Calculated properties

According to LAK on r2SCAN geometries, an O atom (bonded to 3 In and 1 Zn; 2.56 Å from the defect) at an O vacancy (charge 0; the missing O was bonded to 1 In, 1 Ga and 2 Zn; nearest metals Zn at 1.7 Å, Zn at 1.7 Å, Ga at 1.7 Å, In at 2.4 Å and In at 3.4 Å) in amorphous InGaZnO4 generated with a cooling rate of 270 K/ps (remark: such values missed their lab check; a learned potential made the glass; includes a lasting rearrangement of the glass) has a quadrupole coupling C_Q of ¹⁷O of 1.76 MHz.